{"formula": "Tl2MgNpSe4", "sg": "P2/m", "xc": "r2SCAN+rVV10", "E_form [eV per atom]": -1.15}